Calculated properties

Te-doped AlAs (F-43m, 6.25% of As sites substituted, 1.4×10²¹ cm⁻³), periodic neutral impurities, r2SCAN lattice of the undoped host, spin-orbit coupling neglected by HSE06 on r2SCAN geometries (remark: not checked against measurements) => Fermi level above the conduction band edge 0.488 eV
three-coordinated Ge defect (2 × Ge, 1 × O neighbors) near the interface of Ge(001) with HfO2, 0.4 Å into the Ge from interface 2, the lower (001) face of Ge against HfO2, total charge 0, reaction: Ge-H → bare Ge + H in a nearby bond by HISS + transition-state theory with a kT/h prefactor (remark: one path at one site in one model; more than one step, with one saddle converged; not checked against measurements) => log10 of the zero-point-corrected forward rate per second (at 125 °C) -10.9, log10 of the zero-point-corrected forward rate per second (at 400 °C) -1.0, log10 of the zero-point-corrected reverse rate per second (at 125 °C) 6.7, log10 of the zero-point-corrected reverse rate per second (at 400 °C) 9.4
diamond-cubic Ge in No. 227, vacancy-fluorine pair (v_Ge–F_i), at the measured lattice, charge -1, spin 1, about Cs symmetry, nucleus: Ge with 3 Ge at 2.47 to 2.53 Å, 3.36 Å from the atom with the most spin by HSE (remark: the ground state is unsure; probably depends on the cell's size; the isotropic part lacks core polarization) => isotropic ⁷³Ge hyperfine coupling a -132 MHz, axial ⁷³Ge hyperfine coupling b (A∥ = a + 2b) -2.81 MHz
bare Ir(111), ordered monolayer of the alcohol C18H38O (R-OH → RO* + ½ H2, R = octadecyl) by BEEF-vdW on rev-vdW-DF2 geometries (remark: this kind of calculation missed its lab check) => packing density with the lowest energy per molecule (out of 3.93, 4.49 and 5.24) 5.24 molecules/nm²
regular Si-O bond near the interface of nitrided SiO2 on Si0.75Ge0.25(110) strained to Si, 0.0 Å into the amorphous SiO2 from interface 1, total charge 0, reaction: among the atoms of Si-O + H2, a step that breaks H-H and forms Si-H and O-H by r2SCAN + harmonic transition-state theory (remark: one path at one site in one model; a more direct path may be much lower; only H's modes are counted; no tunnelling; not checked against measurements) => kinetic isotope effect on the forward rate, hydrogen over deuterium (at 125 °C) 2.1, kinetic isotope effect on the forward rate, hydrogen over deuterium (at 400 °C) 2.0, kinetic isotope effect on the reverse rate, hydrogen over deuterium (at 125 °C) 3.9, kinetic isotope effect on the reverse rate, hydrogen over deuterium (at 400 °C) 2.5
polar orthorhombic (Pca21) HfO2 with La on 6.25% of the cation sites and compensating vacancies on 1.56% of the O sites, (001) film at -2% biaxial strain, one quasi-random Hf30La2O63 cell, uniform polarization reversal through the tetragonal structure by DFT-LDA (remark: not checked against measurements; the tetragonal structure is distorted) => switching barrier 67.4 meV per formula unit, energy of the reversed state relative to the start, with the dopants left in place 48.1 meV per formula unit, spontaneous polarization (half the charge switched along c) 53.7 μC/cm²
an interstitial O2 molecule in amorphous InGaZnO4 of low density (4.75 g/cm³), at a site beside a void where it rests at charge 0 as a triplet O2 molecule, with O bonded to Zn at 2.42 Å, and O bonded to no metal by DD-PBE0 (remark: a learned potential made the glass; not checked against measurements, and a related check on crystals missed; one site in one model) => effective correlation energy U 0.24 eV
4H-SiC, carbon-fluorine pair (C_Si–F_C), 4H polytype, charge 0, spin 1/2, on the hexagonal site of Si and the quasi-cubic site of C, about Cs symmetry, nucleus: F with 1 Si at 1.62 Å, part of the defect, 2.4 Å from the atom with the most spin by HSE (remark: in a test radical the isotropic part was over 25% off the all-electron value) => principal ¹⁹F hyperfine value (smallest in size) 41.3 MHz, principal ¹⁹F hyperfine value (middle in size) 43.0 MHz, principal ¹⁹F hyperfine value (largest in size) 84.2 MHz, core-polarization part of the isotropic ¹⁹F hyperfine coupling -7.21 MHz
alpha-quartz GeO2 in P3121, Al on Ge's site next to P on Ge's site, charge +1, spin 1/2, about C1 symmetry, nucleus: O with 1 Al at 1.71 Å and 1 Ge at 1.73 Å, 2.7 Å from the atom with the most spin by PBEsol on HSE06 geometries (remark: HSE06, which gave the structure, may spread the hole too far) => isotropic ¹⁷O hyperfine coupling a -8.77 MHz, axial ¹⁷O hyperfine coupling b (A∥ = a + 2b) -27.5 MHz, quadrupole coupling eQVzz/h of ¹⁷O -4.58 MHz, net spin on the atom (in its Voronoi cell) 0.181 electrons
one Ar atom on free-standing monolayer 1H-MoS2 with two S vacancies, one in each face and as close as they can be by transition-state theory on RPBE-D3(0) on r2SCAN+rVV10 geometries (remark: not checked against measurements; bonds of the sheet break open; new bonds form within the sheet; rough, by a factor of ten or more; no tunnelling) => log10 of the rate of crossing the barrier through the sheet in s⁻¹ (per opening, from the gas at 1 bar, 25 °C) -108.9, log10 of the rate of crossing the barrier through the sheet in s⁻¹ (per opening, from the gas at 1 bar, 400 °C) -45.0
single Fe adatom on bare W-terminated WC(0001) by rev-vdW-DF2 (remark: the same calculation in r2SCAN+rVV10 missed its lab check on barriers) => hopping diffusion barrier in the easiest direction 0.328 eV
monoclinic As2Se3, bismuth dopant on a selenium site, site 4e (2 × As, mean bond length 2.45 Å) by r2SCAN+rVV10 with HSE06 band edges (remark: this method missed its lab check) => lowest stable charge -1 e
MgO in No. 225, manganese dopant on a magnesium site, charge +2, spin 3/2, about Oh symmetry, nucleus: O with 6 Mg at 2.09 to 2.12 Å, 3.62 Å from the atom with the most spin, mean of 8 alike by HSE => isotropic ¹⁷O hyperfine coupling a -0.32 MHz, axial ¹⁷O hyperfine coupling b (A∥ = a + 2b) -0.25 MHz, quadrupole coupling eQVzz/h of ¹⁷O -0.02 MHz, net spin on the atom (in its Voronoi cell) 0.001 electrons, net p spin on the atom (in its PAW sphere) 0.001 electrons
initially clean amorphous Al2O3 after adsorption of 7.2 HCl/nm², 1.11 nm² slab cell by r2SCAN+rVV10 (remark: a rebuilt layer, which a real surface needn't reach; one patch of a glass that a learned potential made) => number of broken back bonds in the cell 16
rock-salt MgO with 2 Ga on Mg sites and 1 Mg vacancy in a 16-formula-unit supercell, most stable ordering identified (I4/mmm), optimized at zero stress by r2SCAN+rVV10 (remark: not checked against measurements) => mean bond length of Mg 2.091 Å, shortest bond of Mg 1.975 Å, effective coordination number of Mg 5.9, largest displacement of Mg from its ideal site 0.07 Å, mean bond length of Ga 1.995 Å, shortest bond of Ga 1.908 Å
β-Si3N4(0001) with NH2 and NH coverages of 6.0 and 6.0 nm⁻², band of the Si-N stretch of NH2 bonded to Hf and Si (mixed with the motion of the slab's own bonds; 5 modes per cell) at the reacting site before the step N-HfCl3* + NH3 → N-HfCl2(NH2)* + HCl (earlier: HfCl4 binds at N-H and loses Cl as HCl), 1.5 nm² per periodic cell by r2SCAN+rVV10 (remark: such values missed their lab check in r2SCAN+rVV10) => harmonic wavenumber (intensity-weighted mean) 791 cm-1, harmonic wavenumber with D in place of H 761 cm-1
amorphous In-Zn-O with In:Zn = 1:2, Zn atom (bonded to 5 O at 1.99 to 2.43 Å), quenched sample no. 7, free of defects by r²SCAN (remark: such values missed their lab check; a learned potential made the glass) => quadrupole coupling C_Q of ⁶⁷Zn 18.8 MHz, field-gradient asymmetry η 0.31
Si self-diffusion along the Σ7 (321)[-111] symmetric tilt grain boundary in diamond-cubic Si, charge state q = 0 by HSE (remark: not checked against measurements) => activation energy including any defect formation (along [-111]) 3.15 eV, activation energy including any defect formation (along [1-45]) 3.33 eV
dissociation of adsorbed SiH2I2 into SiH2I* and I* on Si-terminated WSi2(112) (tetragonal phase) bearing 4.8 CH3 per nm², slab cell with a surface area of 1.24 nm² by optB88-vdW//rev-vdW-DF2 (remark: the same calculation in rev-vdW-DF2 missed its lab check on clean surfaces' barriers; the barrier may be too high, as the path starts above the reactants' lowest state; the surface itself rearranges; the layer rearranges into a higher form than its reference, and a lower one may exist; it binds differently on the clean surface) => energy of the transition state less that on the clean surface, both relative to the gas 1.25 eV
ZrC in No. 225, platinum diffusion by exchange with a vacancy, at a C lattice site with a paired C vacancy, rich limits bounded by the pure elements or by spontaneously forming vacancies, no competing compounds included by r²SCAN (remark: this method missed its lab check; diffusion in real samples may be far faster) => activation energy of diffusion with equilibrium vacancies (Zr-rich) 3.29 eV, activation energy of diffusion with equilibrium vacancies (C-rich) 4.43 eV
wurtzite GaN with 8.33% Mg and 8.33% Si on the cation sublattice, ε = -2% (biaxial), (0001) film, Ga40Mg4Si4N48 SQS supercell, collective wurtzite-to-wurtzite inversion via the layered-hexagonal geometry by GGA-PBEsol (remark: not checked against measurements) => switching barrier 620.3 meV per formula unit, energy of the reversed state relative to the start, with the dopants left in place 2.2 meV per formula unit, spontaneous polarization (half the charge switched along c) 142.9 μC/cm²
wet-etch step in which aqueous HF2⁻ breaks the Si-H bond of the silicon model cluster Si(SiH3)3-H, 1 extra explicit H2O, 1 M etchant, associative mechanism by DLPNO-CCSD(T)/CBS//B3LYP-D4 plus ωB97M-V/SMD solvation (remark: this method missed its lab check; with so few waters the separated reactants lie too high, so the etchant seems too reactive) => Gibbs energy of the reactant complex relative to the separated reactants (25 °C) 35.6 kJ/mol, Gibbs energy of the first transition state relative to the separated reactants (Si-F forms, 25 °C) 78.5 kJ/mol, Gibbs energy of the intermediate relative to the separated reactants (adduct, 25 °C) 73.1 kJ/mol, Gibbs energy of the product complex relative to the separated reactants (25 °C) -26.2 kJ/mol
one H atom captured in an O vacancy in a-AlSnZnO_x (Al:Sn:Zn = 1:2:4), charge state 0, H bonded to Zn (1.78 Å) and Sn (1.93 Å), closest O 2.60 Å away from H by r²SCAN (remark: a learned potential made the glass) => Bader charge of H -0.48 e
amorphous In-Ga-Zn oxide (In:Ga:Zn = 1:3:6), Ga atom (bonded to 4 O; 3.81 Å from the defect) at an O vacancy (charge +2; the missing O was bonded to 1 Ga and 3 Zn; nearest metals Zn at 2.0 Å, Zn at 2.0 Å, Ga at 2.2 Å, Zn at 2.8 Å and Ga at 3.0 Å) by HSE06 on r2SCAN geometries (remark: such values missed their lab check; a learned potential made the glass; includes a lasting rearrangement of the glass) => quadrupole coupling C_Q of ⁷¹Ga 20.0 MHz
amorphous SiO2 with a surface fluorine concentration of 4.1 at./nm², band of the Si-F stretch of F bonded to Si (4 modes per cell), 1.5 nm² per periodic cell by GGA-PBEsol (remark: one small patch, and a learned potential made the glass) => mean length of the stretching bonds 1.581 Å
w-AlN, calcium-calcium pair (Ca_Al–Ca_Al), charge +1, spin 3/2, about C1 symmetry, nucleus: Ca with 5 N at 2.16 to 2.73 Å, part of the defect, 2.28 Å from the atom with the most spin by HSE (remark: the ground state is unsure) => quadrupole coupling eQVzz/h of ⁴³Ca 3.44 MHz, field-gradient asymmetry η 0.33, net spin on the atom (in its Voronoi cell) 0.064 electrons, net s spin on the atom (in its PAW sphere) 0.006 electrons, net p spin on the atom (in its PAW sphere) 0.018 electrons, net d spin on the atom (in its PAW sphere) 0.042 electrons
reactant complex of the gas-phase ligand exchange Ru(EtCp)(dmpd) + AlCl3 → Ru(EtCp)Cl + Al(dmpd)Cl2, singlet; dmpd: 2,4-dimethylpentadienyl by PBE0-D3(BJ)//ωB97X-D3(BJ) (remark: not checked against measurements) => enthalpy at 298 K relative to the separated reactants -135.1 kJ/mol
(110) facet of RuAl, Al/Ru-terminated, with adsorbed CH3, slab cell with a surface area of 1.01 nm² by rev-vdW-DF2 => work function (1.0 per nm²) 4.64 eV, mean Bader charge per adsorbate (1.0 per nm²) -0.50 e, work function (3.9 per nm²) 3.92 eV, mean Bader charge per adsorbate (3.9 per nm²) -0.52 e, work function (5.9 per nm²) 3.91 eV, mean Bader charge per adsorbate (5.9 per nm²) -0.38 e
dissociation step *CCCHCHCO → *CHCHCC + *CO on the (100) facet of Rh by harmonic transition-state theory on optB88-vdW//rev-vdW-DF2 (remark: the same calculation in rev-vdW-DF2 missed its lab check on barriers) => log10 of the forward rate constant in s⁻¹ (200 °C) 8.1, log10 of the forward rate constant in s⁻¹ (300 °C) 9.2, log10 of the forward rate constant in s⁻¹ (400 °C) 9.9, log10 of the backward rate constant in s⁻¹ (300 °C, per site at unit coverages) 3.0
HF2⁻-induced splitting of the Si–Si linkage in SiH(OH)2-SiH3 (a molecular model of silicon) in water with NH4⁺ present, explicit solvation by 3 extra waters, 1 molar etchant in preassociated form, associative channel by ωB97M-V/SMD//B3LYP-D4 (remark: this method missed its lab check) => Gibbs energy of the reactant complex relative to the separated reactants (25 °C) 15.2 kJ/mol, Gibbs energy of the first transition state relative to the separated reactants (Si-F forms, 25 °C) 47.0 kJ/mol, Gibbs energy of the first intermediate relative to the separated reactants (adduct, 25 °C) 38.1 kJ/mol, Gibbs energy of the second transition state relative to the separated reactants (Si-Si breaks, 25 °C) 58.9 kJ/mol, Gibbs energy of the second intermediate relative to the separated reactants (with the bond broken and a new group on the center, 25 °C) 40.7 kJ/mol, Gibbs energy of the product complex relative to the separated reactants (25 °C) -119.0 kJ/mol
HfF4 (100), ligand transfer F* + SiHCl(CH3)2 → Cl* + SiHF(CH3)2, which hands Cl to a top Hf atom (originally bonded to 6 F), 1.52 nm² slab cell by r2SCAN+rVV10 (remark: this method missed its lab check on barriers; a more strongly bound state lies off this path) => overall barrier (largest rise from any state to a later one, desorption included) 0.90 eV
transition state for O diffusion into Si/Ti-terminated TiSi(210), axes b < c < a, 1.0 O atoms/nm², between its most stable site up to 2.15 Å deep and that 2.15 to 4.3 Å deep by rev-vdW-DF2 => vibrational frequency of O in the fixed host (lower of two modes across the path) 509 cm⁻¹, vibrational frequency of O in the fixed host (higher of two modes across the path) 627 cm⁻¹